HgBeGe2P4 in No. 39
functional: B3LYP
computed band gap: 1.7 eV